Crystal & Space group & Case & Theory & Mean distance to the nearest neighbour [Å] & Distance between the film's outermost nuclei [Å] & Shortest distance between two atoms [Å] \\
\hline
In3Al3SbP2As3 & P31m & (10-10) surface, 6.2 Å film & GGA-PBEsol & 2.442 & 4.861 & 2.312 \\
TiGeSi (110) surface & F222 & 6.4 Å thick & GGA-PBE & 2.475 & 6.005 & 2.425 \\